* CsGaBiH in P3m1, (11-20) surface, 9.1 Å film: PBEsol surface energy per unit area 0.3 J/m2